DFT results

With r²SCAN, we obtain for interstitial hydrogen in low-density amorphous InGaZnO$_4$ (5.24 g/cm³) (charge +1 (hydroxyl), O–In bond lengths 2.20, 2.22 and 2.22 Å, H to next O 1.77 Å) (remark: a learned potential made the glass; this method's wavenumbers just missed their lab check) a harmonic O-H stretch wavenumber of 3328 cm-1, a O-H bond length of 0.982 Å and a Bader charge of H of 0.59 e.
With transition-state theory on optB88-vdW//r2SCAN+rVV10, we obtain for the reaction Cl* + SiMe3(NMe2) → NMe2* + SiMe3Cl (SiMe3(NMe2) = (dimethylamino)trimethylsilane) on α-cristobalite SiO2(101) with 4.9 Cl per nm² (1.63 nm² cell, gas at 10 Pa) (remark: r2SCAN+rVV10 missed its lab check on sticking probabilities) a Arrhenius activation energy of the reaction from the adsorbed state (250 °C) of 1.68 eV, a log10 of the rate constant of the reaction from the adsorbed state in s⁻¹ (250 °C) of -7.0, a log10 of the reverse rate constant in s⁻¹ (250 °C) of -7.9 and a log10 of the reaction probability per collision (250 °C) of -19.0.